Computed values

Task: estimate the ωB97M-V//ωB97X-D3(BJ) result for gaseous ZnCl2 (name: zinc dichloride).
Answer: vertical IP 11.76 eV

Q: What does r2SCAN on r2SCAN+rVV10 geometries give for an O atom (in C6H17N2OZr; bonded to H and Zr, and to Zn of the surface; accepting an H bond from O, donating an H bond to O) of the adsorbed product of the step O-Zr(NEtMe)3* + H2O → O-Zr(NEtMe)2(OH)* + HNEtMe (earlier: Zr(NEtMe)4 binds at O-H and loses NEtMe as HNEtMe) on amorphous InGaZnO4 with 6.9 OH per nm² (coverage 0.86 per nm²) (remark: one small patch, and a learned potential made the glass; the surface is metastable, as it has a lower form; the product may have lower forms)?
A: The Bader charge on O in the ground state is -1.37 e, the Bader charge on O in the core-hole state, including the charge of the hole is -0.85 e and the screening electrons gained by the adsorbate with the core hole (Bader count, which overstates charge transfer) is 0.27.

Q: What does ωB97M-V//ωB97X-D3(BJ) give for the gas-phase dissociative ionization e⁻ + TMCTS → C4H15O4Si4 (SMILES C[Si]1O[SiH](C)O[SiH](C)O[SiH](C)O1) + H⁺ + 2 e⁻ (parent molecule: 2,4,6,8-tetramethylcyclotetrasiloxane) (remark: not checked against measurements)?
A: The 0 K thermochemical threshold energy is 17.55 eV.

Q: What does HSE give for polar orthorhombic (Pca21) Hf0.5Zr0.5O2 with Y on 12.5% of the cation sites, Ge on 6.25% of the cation sites and compensating vacancies on 3.12% of the O sites (stress-free, one quasi-random Hf13Zr13Y4Ge2O62 cell, single domain, axis 1 the long one and 3 along the polarization as counted from fluorite) (remark: not checked against measurements; functionals disagree widely)?
A: The piezoelectric coefficient e33 is -0.94 C/m².